Hf4RhPd (Cmmm), (100) surface, 4.6 Å film by PBEsol -> density of states within about 0.2 eV of the Fermi level 1.125 states/eV per atom
Yb-Au-In compound YbAuIn (P-62m), (10-10) facet, film thickness 13.5 Å by HSE06 (remark: doubtful) -> density of states within about 0.2 eV of the Fermi level 0.419 states/eV per atom